{"formula": "ZrTa3Fe8", "sg": "R3m", "xc": "r2SCAN meta-GGA", "net magnetic moment μ [μ_B/atom]": 1.33}